| crystal | symmetry | theory | result |
|---|---|---|---|
| monoclinic KNaIn2I4 | P2/m | hybrid DFT (HSE06) | mean I–neighbor distance (6 nearest neighbors) 3.482 Å |
| KNaIn2I3Br | Pm | hybrid DFT (HSE06) | mean I–neighbor distance (6 nearest neighbors) 3.492 Å; mean Br–neighbor distance (6 nearest neighbors) 3.366 Å |
| monoclinic Rb2NaInICl3 | Pm | hybrid DFT (HSE06) | mean I–neighbor distance (6 nearest neighbors) 3.482 Å; mean Cl–neighbor distance (6 nearest neighbors) 3.297 Å |
| orthorhombic Cs2Rb2AuIBr2 | Cmmm | DFT (r2SCAN) | mean I–neighbor distance (6 nearest neighbors) 3.717 Å |